Calculated properties

Q: What does r2SCAN+rVV10 give for TlCl2 [I41/a]?
A: The incompressibility is 20 GPa.

Q: What does DFT (r2SCAN) give for HfNbInC [P-3m1]?
A: The incompressibility is 154 GPa.

Q: What does DFT (r2SCAN) give for LaNi3Ga2 [P6/mmm]?
A: The incompressibility is 126 GPa.

Q: What does DFT (r2SCAN) give for VIr5Al4 [P4/mmm]?
A: The incompressibility is 252 GPa.

Task: estimate the r2SCAN+rVV10 result for CdCl2-type cadmium dibromide.
Answer: incompressibility 22 GPa

Q: What does DFT (r2SCAN) give for Mg3AgAu12 [P4/mmm, No. 123]?
A: The incompressibility is 130 GPa.

Q: What does DFT (r2SCAN) give for Y2ScSi2 [P4/mbm]?
A: The incompressibility is 86 GPa.

Task: estimate the DFT (r2SCAN) result for Ba2GaGe [Amm2, No. 38].
Answer: incompressibility 28 GPa

Task: estimate the DFT (r2SCAN) result for PdCu2 [C2/m].
Answer: incompressibility 170 GPa

Task: estimate the DFT (r2SCAN) result for Ca2In2Ga [C2/m].
Answer: incompressibility 43 GPa

Task: estimate the DFT (r2SCAN) result for LaNiRhB2C [I-4m2, No. 119].
Answer: incompressibility 189 GPa

Q: What does r2SCAN+rVV10 give for LaZnAsSe [R-3m, No. 166]?
A: The incompressibility is 36 GPa.

Q: What does DFT (r2SCAN) give for MnIr3 [P63/mmc]?
A: The incompressibility is 281 GPa.

Q: What does DFT (r2SCAN) give for LaIr4B4 [P42/n]?
A: The incompressibility is 242 GPa.

Q: What does DFT (r2SCAN) give for Ba2Ag2Zn15 [R-3m, No. 166]?
A: The incompressibility is 64 GPa.

Q: What does DFT (r2SCAN) give for Hf3VGa2N2 [P3m1]?
A: The incompressibility is 164 GPa.

Q: What does r2SCAN+U give for uranous-uranic oxide [Cmmm, No. 65]?
A: The incompressibility is 182 GPa.

Task: estimate the DFT (r2SCAN) result for Zr5Ge3P [P6_3/mcm, No. 193].
Answer: incompressibility 133 GPa

Q: What does r2SCAN+U give for CdMn7O12 [Im-3]?
A: The incompressibility is 204 GPa.

Task: estimate the DFT (r2SCAN) result for CaLaPt2In4 [Amm2, No. 38].
Answer: incompressibility 81 GPa

Q: What does r2SCAN+U give for Zn2TaMoO6 [P21/m]?
A: The incompressibility is 198 GPa.

Task: estimate the DFT (r2SCAN) result for ZnAl2S4 [P-42m].
Answer: incompressibility 59 GPa

Task: estimate the DFT (r2SCAN) result for La2WMoC3 [Cm].
Answer: incompressibility 138 GPa

Task: estimate the r2SCAN+rVV10 result for C2H9NO6P2 [P-1, No. 2].
Answer: incompressibility 27 GPa

Q: What does DFT (r2SCAN) give for La3Zn4Si4 [Immm, No. 71]?
A: The incompressibility is 86 GPa.

Task: estimate the DFT (r2SCAN) result for Y2InSn [P21/m].
Answer: incompressibility 66 GPa

Q: What does r2SCAN+rVV10 give for K2S [P63/mmc]?
A: The incompressibility is 24 GPa.

Task: estimate the DFT (r2SCAN) result for AgTi2S4 [Fd-3m, No. 227].
Answer: incompressibility 87 GPa

Q: What does DFT (r2SCAN) give for La7Pt5 [C2/m, No. 12]?
A: The incompressibility is 58 GPa.

Task: estimate the DFT (r2SCAN) result for CaTaRh2 [P4/mmm, No. 123].
Answer: incompressibility 122 GPa

Task: estimate the DFT (r2SCAN) result for Sr6Fe(CN2)2N3 [P2_12_12, No. 18].
Answer: incompressibility 61 GPa

Task: estimate the DFT (r2SCAN) result for ScMgAg [P-62m].
Answer: incompressibility 69 GPa